Computed values

formula & space group & system & method & remark & density of electronic states g(E) within roughly 0.2 eV on either side of the Fermi level [states/eV per atom] \\
\hline
AgCuAl & Imm2 & (100) surface, 6.0 Å film & r2SCAN & - & 0.303 \\
orthorhombic chromium tetraboride (CrB₄) & Immm & - & PBEsol & - & 0.101 \\
titanium monosilicide (TiSi) & - & (100) slab, about 10 Å thick, with C for the outermost Si & PBE & - & 0.552 \\
trigonal Co₂PtSi₆ & P3̄m1 & - & PW91 & doubtful & 0.251 \\